Computed values

With WC, we obtain for the (100) tetragonal Bi₂Ca₂Sr₂S surface (space group I4/mmm, No. 139) (7.8 Å slab) a work function Φ of 2.63 eV.

With WC, we obtain for tetragonal Al₃Ag₅ (space group P-4m2, No. 115) an electronic density of states near the Fermi level (within about 0.4 eV) of 0.274 states/eV per atom.

Calculations on trigonal Pd₃MnMg₂ (space group P-3m1, No. 164) with PBEsol (remark: not the ground state) yield a unit-cell parameter a of 4.401 Å and a lattice constant c of 10.78 Å.

With r²SCAN, we obtain for a (111)-oriented film of Rh₃Ir (thickness ≈ 11 Å, Co substituted for the outermost Ir) an electronic density of states near the Fermi level (within about 0.2 eV) of 1.222 states/eV per atom, an electron spin polarization in an energy window around E_F of -3.85 % and a highest spin moment of any atom of 2.274 μB.

With HSE06@PBE, we obtain for the (10-10) trigonal GaAl₂B₃N₆ surface (space group P31m, No. 157) (4.3 Å slab) a VBM depth below vacuum of 5.86 eV.

With rev-vdW-DF2, we obtain for monoclinic CdV₂Br₆ (space group C2/m, No. 12) an E_form of -1.06 eV/atom.

Calculations on MoW5Al8 (space group Cmmm) with PET-MAD-S 1.6 (machine-learned potential) yield a Voigt–Reuss–Hill shear modulus of 80.22 GPa, an E_VRH of 206.6 GPa, a highest Γ-point phonon frequency of the simulation cell of 351.7 cm^-1, a Poisson's ratio ν_H in the Hill approximation of 0.287, a polycrystalline longitudinal sound velocity of 5.308 km s⁻¹ and a S-wave velocity of the polycrystalline material of 2.899 km s⁻¹.

With PBEsol, we obtain for Rh on the Pt site (site 3 of 3) in a sheet of Pt₃VS₂Se₆ (x_Rh = 16.7%) a net spin magnetic moment per cell of 1 μB and a highest spin moment of any atom of 0.712 μB.

With SevenNet-0 (machine-learned potential), we obtain for tetragonal GaAgMg₂S₄ (space group I-42m, No. 121) an E_form of -0.96 eV/atom.

Calculations on the (11-20) trigonal MgRbSbBr₆ surface (space group P312, No. 149) (7.1 Å slab) with HSEsol yield an electron affinity χ of 3.44 eV.

Calculations on the (100) monoclinic SnZnY₂ surface (space group P2₁/m, No. 11) (11.2 Å slab) with SOGGA yield a calculated band gap E_g of 0.00 eV.

With PBEsol, we obtain for tetragonal Co₃WTi₄ (space group P4/mmm, No. 123) an E_form of -0.30 eV/atom.

With r²SCAN, we obtain for Te on the P site in tetragonal NiIrCaP₂ (space group I-4m2, No. 119) (1-in-10 replacement) a ΔE_sub of 1.13 eV.

With r²SCAN+SOC, we obtain for the (100) monoclinic CdC₄N₂H₄Cl₂ surface (space group C2/m, No. 12) (17.3 Å slab) an electron affinity χ of 4.01 eV.

Calculations on Co substituting for Mn (8-fold site) in MnFe5Ge3 (space group P-31m) (1 in 4) with PBEsol (remark: doubtful) yield a ΔE_sub of -0.25 eV.

Calculations on the (110) tetragonal Cu₂MoTi₃ surface (space group P4/mmm, No. 123) (8.9 Å slab) with LDA (remark: doubtful: it includes the strain energy of another functional's geometry) yield a surface energy σ of 2.26 J m-2.